Computed values

Sn2Ge3Se2Te3 in R3m by optB88-vdW → calculated band gap 0.28 eV